Calculated properties

SbGaO2S [P4mm] | DFT (r2SCAN) | average volume per atom 15.5 A^3/atom
Ti2Ta2Ru [I4/mmm] | rev-vdW-DF2 (remark: doubtful: it includes the strain energy of another functional's geometry) | formation energy from the elements -0.26 eV per atom
Y3MgS [Pm-3m] | MACE-MPA-0 (machine-learned potential) | longitudinal wave velocity of the polycrystalline aggregate 5.144 km/s | speed of sound (shear waves, polycrystal) 2.809 km/s | Debye characteristic temperature from elastic data 305.9 K
Bi3GaIn2 [Cm] | DFT (r2SCAN) (remark: without LO-TO splitting) | highest optical phonon frequency at Γ 116 cm^-1
Cu2RuTa [I4/mmm] | PET-MAD-S 1.6 (machine-learned potential) | bulk modulus B 189 GPa
PtAu5 [Cmmm], -3.6% biaxial strain in the (100) plane | DFT (PBEsol) (remark: without LO-TO splitting) | highest optical phonon frequency at Γ 180 cm^-1
Al2GaZr [I4/mmm] | MACE-MPA-0 (machine-learned potential) | c44 67.34 GPa | Poisson's ratio from the Hill-averaged bulk and shear moduli 0.184 | longitudinal wave velocity of the polycrystalline aggregate 6.203 km/s | speed of sound (shear waves, polycrystal) 3.859 km/s | Debye characteristic temperature from elastic data 490.2 K
YZn2Sr [Fm-3m] | hybrid DFT (HSE06) | bulk modulus B 40 GPa